Calculated properties

At the DFT-r2SCAN level, the (100) surface of AgS2 [Pa-3] (remark: on (100), next to S) shows a r2SCAN O2(g) dissociative chemisorption barrier of 1.17 eV.